r2SCAN+SOC predicts that Nb2C (Pnma) has a density of electronic states g(E) within roughly 0.4 eV on either side of the Fermi level of 0.364 states/eV per atom.

PBEsol gives Ni at the In position in beta-W-type Nb3In (substituted fraction x = 1/8) a density of electronic states g(E) within roughly 0.4 eV on either side of the Fermi level of 1.269 states/eV per atom.

r2SCAN-L gives Ca at the Nb position in 2H-niobium(IV) sulfide (substituted fraction x = 1/8) a density of electronic states g(E) within roughly 0.4 eV on either side of the Fermi level of 0.571 states/eV per atom.

SOGGA gives CoPt4 (No. 139) a density of electronic states g(E) within roughly 0.4 eV on either side of the Fermi level of 1.285 states/eV per atom, a spin polarisation near the Fermi level of -18.35 % and a highest spin magnetic moment among all atomic sites of 1.993 Bohr magnetons.

HSE06 predicts that Y3PtAl3Si2 (No. 189) has a density of electronic states g(E) within roughly 0.4 eV on either side of the Fermi level of 0.309 states/eV per atom.

r²SCAN gives Ni at the Ir position (site 5 of 5) in Ir5Co9 (No. 156) (20% Ni doping) a density of electronic states g(E) within roughly 0.4 eV on either side of the Fermi level of 0.874 states/eV per atom, a spin polarisation near the Fermi level of -38.28 %, a net μ_spin per cell of 19.99 Bohr magnetons and a highest spin magnetic moment among all atomic sites of 2.035 Bohr magnetons.

optB88-vdW predicts that Co substituting for Ir in Cr3Ir (Pm-3n) (25% Co) has a density of electronic states g(E) within roughly 0.4 eV on either side of the Fermi level of 1.370 states/eV per atom.

r²SCAN predicts that a neutral missing Sc atom (site 2 of 2) in MgSc2TaN4 (No. 10) (32 atoms per supercell) has a density of electronic states g(E) within roughly 0.4 eV on either side of the Fermi level of 0.053 states/eV per atom.